In3PAs2 in P3m1 (+3% biaxial strain in the (0001) plane) was studied in SevenNet-l3i5 (machine-learned potential), where its elastic strain energy equals 15.41 meV/atom and its average in-plane normal stress (+ tensile, − compressive) equals 2.778 GPa. Within DFT-r2SCAN, KNiPS$_{4}$ in P4$_{2}$/mnm, tetragonal (biaxial ε$_{∥}$ = +1%, (001) plane) is found to have an elastic strain energy of 0.983 meV/atom and an average in-plane normal stress (+ tensile, − compressive) of 0.638 GPa.